Calculations on Ca4RhN (No. 15) with DFT-r2SCAN yield a Re εr at 633 nm wavelength of -0.24 and an imaginary part of the relative permittivity at 633 nm of 9.4.